DFT results

an O vacancy with added 2 H near the interface of amorphous SiO2 on amorphous InGaZnO4, 5.6 Å into the amorphous SiO2 from interface 2 by HISS (remark: one site in one model; a metastable level in HSE06; the same calculation in HSE06 missed its lab check) => E(+2/0) − E_V, with E_V of amorphous InGaZnO4 2.18 eV